According to DD-PBE0 on HSE06 geometries, Al on In's site next to N on O's site in bixbyite In2O3 (Ia-3) (charge +2, spin 1/2, on the In site with 6 O at a mean 2.19 Å, about C1 symmetry, nucleus: In with 5 O at 2.16 to 2.19 Å and 1 N at 2.53 Å, 2.53 Å from the atom with the most spin) (remark: the isotropic part lacks core polarization) has an A_iso(¹¹⁵In) of -73.3 MHz and an axial component of the ¹¹⁵In hyperfine tensor, (A∥ − a_iso)/2 of -1.90 MHz.